At the PBEsol level, the band of the twist of CH2 bonded to C and Si (mixed with the rock of CH3 bonded to C; the lower in wavenumber of 2 such; one mode per cell) at the reacting site after the step O-H* + O-Si(nPr)Cl2* → (O)2Si(nPr)Cl* + HCl (earlier: Si(nPr)Cl3 binds at O-H and loses Cl as HCl) on amorphous SiO₂ with a surface OH density of 4.1 nm⁻² (1.5 nm² cell) (remark: not checked against measurements; one small patch, and a learned potential made the glass; the product may have lower forms; rough, from few k-points) shows an IR intensity per cell summed over both in-plane directions of 7.7 km/mol.